Calculated properties

Ga4LuTi2 (space group I4/mmm), uniaxially strained by +3.6% along [001] by r2SCAN → minimum optical phonon frequency ω_min at the Γ point (imaginary modes negative) 62.60 1/cm
pseudowollastonite-type strontium metasilicate, -0.8% biaxial strain parallel to (100) by HSE06 → minimum optical phonon frequency ω_min at the Γ point (imaginary modes negative) 88.09 1/cm